DFT results

Mn2Hg5, (100) film, about 10 Å thick by PBEsol -> unit cell dimension a 2.921 Å, lattice parameter b 9.695 Å, average distance from each atom to its closest neighbor 2.808 Å, thickness between the outermost atoms 9.146 Å
ScGeSe [P4/nmm, tetragonal], Se<sub>i</sub><sup>0</sup> center, 24-atom cell, from the pure elements by r²SCAN -> formation enthalpy 1.1 eV
Zr<sub>2</sub>Sn, (100) thin film, about 8 Å thick by PBEsol -> workfunction 3.8 eV
Sc<sub>2</sub>IrAl [Fm-3m, cubic], V<sub>Sc</sub><sup>0</sup> center, 32-atom cell by r²SCAN -> density of states N(E) averaged over approximately E<sub>F</sub> ± 0.4 eV 0.505 states/eV per atom
V2W5 [C2/m], (001) surface, 6.9 Å film by r²SCAN -> average distance from each atom to its closest neighbor 2.559 Å, slab thickness d between the centres of the outermost atoms 5.567 Å, shortest interatomic distance 2.520 Å
Cs<sub>2</sub>TcBr<sub>4</sub>I<sub>2</sub> [I4/mmm, tetragonal] by PET-OMat-S (machine-learned potential) -> E<sub>f</sub> -1.2 eV/atom
CuIn<sub>4</sub>AlO<sub>8</sub> [F-43m, cubic] by r²SCAN -> density of states N(E) averaged over approximately E<sub>F</sub> ± 0.4 eV 0.388 states/eV per atom, spin polarisation of the electronic states near the Fermi level -37.68 %, maximum local spin moment 0.177 μB
Au2Ag [Pnma] by mBEEF -> density of states N(E) averaged over approximately E<sub>F</sub> ± 0.4 eV 0.257 states/eV per atom
Ag2BiSbSe4 [Imma] by PET-MAD-S 1.6 (machine-learned potential) (remark: without LO-TO splitting) -> maximum zone-center phonon frequency (no LO-TO splitting) 158 cm⁻¹
HfTa<sub>2</sub>NbC<sub>4</sub> [R3m, rhombohedral] by PET-OMAD-S (machine-learned potential) -> E<sub>f</sub> -0.8 eV/atom
IrAg2Zn8 [Immm] by HSE06 -> computed energy gap 0.0 eV
vanadium nitride [I4<sub>1</sub>md, tetragonal], (110)-oriented surface, 6.6 Å film by LDA -> ionization potential 3.7 eV
Ru<sub>2</sub>IrRhCo<sub>5</sub>Pt [Cm, monoclinic] by PBEsol -> V/N 12 Å³ per atom
Sr<sub>5</sub>N<sub>2</sub>S<sub>2</sub> [C2/m, monoclinic], (010)-oriented surface, 4.9 Å film by PBEsol -> ionization potential 3.1 eV
NiPd<sub>3</sub>Au<sub>2</sub>Zn<sub>2</sub> [Fmmm, orthorhombic] by PBEsol (remark: doubtful: the cell and its end members may not have kept one structure) -> ΔE<sub>mix</sub> vs. P4/mmm Ni<sub>2</sub>AuZn and P4/mmm Pd<sub>2</sub>AuZn 17.88 meV/atom
HgZn<sub>4</sub>SeTe<sub>4</sub> [R3m, rhombohedral], (11-20)-oriented surface, 8.6 Å film by r²SCAN -> E<sub>vac</sub> − E<sub>CBM</sub> 3.7 eV
CuAlF6 [R-3], neutral Cu vacancy, 32-atom cell by r²SCAN -> net spin magnetisation per cell 9 μB, maximum local spin moment 1.198 μB
CdAlSbS [R3m, rhombohedral], (11-20)-oriented surface, 6.4 Å film by PBEsol -> ionization potential 5.3 eV
CaIrO3-type magnesium metasilicate by LDA -> computed widest DOS gap near the Fermi level E<sub>F</sub> 4.987 eV, computed HOMO-LUMO energy gap ΔE<sub>HL</sub> 4.987 eV; vs observed: MgSiO3 (enstatite, Pbca): band gap 8.8 eV (300 K, normal-incidence specular reflectance)
LaTl5S4 [P-1] by PBEsol -> computed widest DOS gap near the Fermi level E<sub>F</sub> 0.473 eV, computed HOMO-LUMO energy gap ΔE<sub>HL</sub> 0.473 eV
Hf<sub>2</sub>TaAg [Ama2, orthorhombic] by BEEF-vdW -> density of states N(E) averaged over approximately E<sub>F</sub> ± 0.4 eV 0.807 states/eV per atom
Cd3HgS4 [Pmn21], (010) surface, 14.3 Å film by HSEsol -> ionization potential 6.5 eV
CaIr<sub>4</sub>Si<sub>2</sub> [P4<sub>2</sub>/mnm, tetragonal], Ir<sub>Ca</sub><sup>0</sup> center, 28-atom cell, from the pure elements by PET-MAD-S 1.6 (machine-learned potential) -> formation enthalpy 4.0 eV
Zr<sub>2</sub>TiSn<sub>2</sub>Se<sub>10</sub> [C2/m, monoclinic], Ti<sub>Zr</sub><sup>0</sup> center, 30-atom cell, from the pure elements by LDA (remark: doubtful: it includes the strain energy of another functional's geometry) -> formation enthalpy 0.8 eV